Computed values

formula  space group  system  functional  m_e* [m0]
GaAlSb2  P-4m2  +1.2% biaxial strain in the (001) plane  PBE+D3  0.03